Q: What does PET-OMAD-S (machine-learned potential) give for Hg3NI3 [#6]?
A: The G_VRH is 7.00 GPa, the VRH Young's modulus is 19.25 GPa, the polycrystalline Poisson's ratio ν (Hill average) is 0.375, the longitudinal wave velocity of the polycrystalline aggregate is 2.110 km/s, the transverse wave speed c_T in a polycrystalline solid is 0.944 km/s and the Θ_D (elastic) is 101.9 K.

Q: What does r2SCAN meta-GGA give for SbNO [#81]?
A: The crystal density is 4.375 g/cm³, the mean nearest-neighbor separation is 1.920 Å, the unit-cell parameter a is 5.718 Å and the avg. NN distance at the Sb site (4 neighbors) is 1.949 Å.